Computed values

Q: What does r2SCAN+D4 give for cubic CsCaH$_3$ (Pm$\bar{3}$m) (ε$_{biax}$ = +2% in the (111) plane, all other strains zero)?
A: The electron effective mass m* is 0.48 mₑ.

Task: estimate the PBE result for Mg4SnSiO8 (P2/m).
Answer: electron effective mass m* 0.35 mₑ

Task: estimate the PBEsol result for rhombohedral ScAlO$_3$ (R32).
Answer: electron effective mass m* 1.78 mₑ

Task: estimate the PBEsol result for monoclinic In$_2$AlGaN$_4$ (Cm) (under biaxial strain of +0.5% in the (100) plane).
Answer: electron effective mass m* 0.11 mₑ

Task: estimate the PBE+D3(BJ) result for trigonal Ga$_4$SeS$_3$ (P3m1) (ε$_{biax}$ = +3.6% in the (0001) plane, all other strains zero).
Answer: electron effective mass m* 0.15 mₑ

Q: What does PBE give for Zr5SiN8 (R-3m)?
A: The electron effective mass m* is 0.33 mₑ.

Task: estimate the r2SCAN+D3(BJ) result for alpha-BeCl2 (Ibam) (+4.5% uniaxial strain along [001]).
Answer: electron effective mass m* 0.65 mₑ

Q: What does PBEsol give for GeSi2N4 (Pm) (+0.5% biaxial strain in the (100) plane)?
A: The electron effective mass m* is 0.40 mₑ.

Q: What does PBEsol give for cubic BaSrTi$_2$O$_6$ (Fm$\bar{3}$m) (under uniaxial strain of -1.5% in the [111] direction)?
A: The electron effective mass m* is 0.55 mₑ.

Task: estimate the r²SCAN result for monoclinic AgHgAsTe$_3$ (Cc).
Answer: electron effective mass m* 0.35 mₑ

Task: estimate the PBE result for monoclinic NbVO$_5$ (Cm) (under biaxial strain of -1.2% in the (001) plane).
Answer: electron effective mass m* 1.52 mₑ

Task: estimate the PBEsol result for cubic Mg$_4$HfN$_4$ (P$\bar{4}$3m).
Answer: electron effective mass m* 0.34 mₑ